Calculated properties

At the HSE06 with spin-orbit coupling level, tetragonal SrInI2F (P4/nmm, No. 129) shows an offset of the lowest direct bandgap above the fundamental bandgap (HSE06 hybrid functional with spin–orbit interaction) of 0.34 eV and a decrease in the HSE06 bandgap on including SOC of 0.17 eV.
At the HSE06 with spin-orbit coupling level, orthorhombic AgCu3I4 (Pmn21, No. 31) shows an offset of the lowest direct bandgap above the fundamental bandgap (HSE06 hybrid functional with spin–orbit interaction) of 0.00 eV and a decrease in the HSE06 bandgap on including SOC of 0.23 eV.
According to HSE06 with spin-orbit coupling, tetragonal BaSnAs2 (I-42d, No. 122) has an offset of the lowest direct bandgap above the fundamental bandgap (HSE06 hybrid functional with spin–orbit interaction) of 0.03 eV and a decrease in the HSE06 bandgap on including SOC of 0.02 eV.
At the HSE06 with spin-orbit coupling level, Be2GeSiAs4 (P21) shows an offset of the lowest direct bandgap above the fundamental bandgap (HSE06 hybrid functional with spin–orbit interaction) of 0.31 eV and a decrease in the HSE06 bandgap on including SOC of 0.11 eV.
At the HSE06 with spin-orbit coupling level, orthorhombic HgBe2Te3 (Imm2, No. 44) shows an offset of the lowest direct bandgap above the fundamental bandgap (HSE06 hybrid functional with spin–orbit interaction) of 0.42 eV and a decrease in the HSE06 bandgap on including SOC of 0.22 eV.
According to HSE06 with spin-orbit coupling, tetragonal Zn2GeSiAs4 (I-4, No. 82) has an offset of the lowest direct bandgap above the fundamental bandgap (HSE06 hybrid functional with spin–orbit interaction) of 0.15 eV and a decrease in the HSE06 bandgap on including SOC of 0.08 eV.
According to HSE06 with spin-orbit coupling, cubic Ac4AsP3 (Pm-3m, No. 221) has an offset of the lowest direct bandgap above the fundamental bandgap (HSE06 hybrid functional with spin–orbit interaction) of 0.00 eV and a decrease in the HSE06 bandgap on including SOC of 0.15 eV.
According to HSE06 with spin-orbit coupling, CaPb2S3 (C2/m) has an offset of the lowest direct bandgap above the fundamental bandgap (HSE06 hybrid functional with spin–orbit interaction) of 0.00 eV and a decrease in the HSE06 bandgap on including SOC of 0.47 eV.